DFT results

Task: estimate the PBEsol ΔSCF on r2SCAN+rVV10 geometries result for an O atom (bonded to C, and to Ti of the surface) of intact adsorbed benzaldehyde on clean TiN(100) (surface concentration Γ = 0.86 nm⁻²) (remark: not checked against measurements).
Answer: core-level O 1s binding-energy shift (relative to O bonded to C in gaseous benzaldehyde, after adding the adsorbate-free surface's work function) -3.49 eV

Task: estimate the r2SCAN result for V_O defect in amorphous In-Ga-Zn oxide, In/Ga/Zn = 5/1/3 (EF at the CBM, referenced to ½O2) (remark: a learned potential made the glass; not checked against measurements).
Answer: site-to-site standard deviation of the formation energy in charge state +2 0.54 eV

Q: What does PBEsol give for polar orthorhombic (space group No. 29) HfO2 with Sn on 3.12% of cation sites and uncompensated V_O on 1.56% of the O sublattice (zero stress, single Hf31SnO63 SQS, homogeneous polarization switching via the tetragonal phase) (remark: the same calculation in r2SCAN+rVV10 missed its lab check; real films switch at far lower fields)?
A: The intrinsic coercive field from the maximum slope of the switching path, forward is 15.0 MV/cm and the Ec,int from the path's maximum slope, backward direction is 12.7 MV/cm.

Q: What does PBEsol ΔSCF on r2SCAN+rVV10 geometries give for a surface Hf atom (bonded to 6 O, and to N of the adsorbate; 0.9 Å below the adsorbate-free surface's top heavy atom; one of 3 alike) beside the adsorbed product of the step Hf(NMe2)4 → Hf(NMe2)3* + NMe2* on bare monoclinic HfO2(-111) (coverage 0.76 per nm²) (remark: its lab check passed, but had no case like this; its calibration, in a metal, may not carry over; the product may have lower forms; less sure for a transition metal in a compound)?
A: The Hf 4f7/2 XPS binding energy referred to the vacuum level of the surface before adsorption and calibrated to a single measured peak is 21.20 eV.

Task: estimate the PBEsol on HSE06 geometries result for a vacant Ti site (Va_Ti) in tetragonal SrTiO3 (space group I4/mcm) (charge -1, spin 1/2, about C1 symmetry, nucleus: Sr with 12 O at 2.49 to 2.90 Å, 2.49 Å from the atom with the most spin) (remark: this charge is never the stable one; the state is in doubt; some of the distortion may be the host's own).
Answer: ⁸⁷Sr QCC (eQV_zz/h) 23.3 MHz and N↑ − N↓ in the atom's Voronoi cell 0.000 electrons

Task: estimate the optB88-vdW//rev-vdW-DF2 result for a layer of I adatoms on Si-terminated RhSi (011) (MnP-type, axes b < a < c) (simulation cell of 1.58 nm² in the surface plane) (remark: not checked against measurements).
Answer: E_form per adsorbate (mean, 10.1 nm⁻², I2(g) reference) -1.00 eV

Q: What does scalar-relativistic PBE0 give for a two-atom system of uncharged Rb and Nb in free space (head-on impact, CM-frame energies, lowest electronic state obtained) (remark: not checked against measurements)?
A: The distance of closest approach r0 at E = 1 eV is 2.280 angstrom, the distance of closest approach r0 at E = 3 eV is 2.040 angstrom, the distance of closest approach r0 at E = 10 eV is 1.746 angstrom, the distance of closest approach r0 at E = 30 eV is 1.473 angstrom, the distance of closest approach r0 at E = 100 eV is 1.171 angstrom and the distance of closest approach r0 at E = 300 eV is 0.905 angstrom.

Task: estimate the RPBE on r2SCAN geometries result for an extra Cu atom in amorphous Pd80Si20 (relaxed from the largest voids, mean over sites) (remark: not checked against measurements; a learned potential made the glass; some hops end in hardly any well).
Answer: solution energy at the easiest hop's saddle against bulk Cu 1.14 eV

Task: estimate the PBEsol result for yttrium and silicon co-doped monoclinic HfO2 (P21/c) on 12.5% and 6.25% of cation sites respectively, with 3.12% of O sites vacant for charge compensation (cell and ions relaxed to zero stress, single Hf26Y4Si2O62 SQS cell).
Answer: mean static dielectric constant at fixed strain 17.2, smallest principal static relative permittivity, strain-clamped 15.0, intermediate principal low-frequency dielectric constant at constant strain, ionic plus electronic 17.7 and highest principal static k value at fixed strain 19.0

Task: estimate the r2SCAN+rVV10 result for Hf0.5Zr0.5O2:Lu (Pca2₁, 6.25% cation-site substitution, 1.56% of O sites vacant for charge balance) ((001) layer strained biaxially by 0%, random alloy modelled by a single Hf15Zr15Lu2O63 SQS, no domain walls, long axis as 1 and polarization direction as 3, fluorite taken as the nonpolar reference) (remark: not checked against measurements).
Answer: piezoelectric coefficient e33 -1.34 C/m2, piezoelectric coefficient e31 -1.26 C/m2, piezoelectric coefficient e32 -1.50 C/m2, piezoelectric coefficient e15 -0.18 C/m2 and piezoelectric coefficient e24 0.66 C/m2

Task: estimate the B3LYP-D4/C-PCM result for the third intermediate in the aqueous cleavage of the Si-N bond of SiF2-NH in the ring SiF2NH(SiH2NH)2 (a cluster model of silicon nitride) by F⁻ (3 further explicit waters, etchant at 1 mol/L, associative path; at this point: adduct).
Answer: Si-N bond distance (bond to the leaving group) 2.054 angstrom, new-bond length d(Si–O) 1.746 angstrom and entering group–reaction centre–leaving group bond angle 174 °

Task: estimate the RPBE result for substitutional Hf on the Si sublattice paired with a single Si vacancy in HfSi (space group Pnma) (remark: not checked against measurements).
Answer: binding energy for Si vacancy and Hf on Si's site (positive if bound) 1.23 eV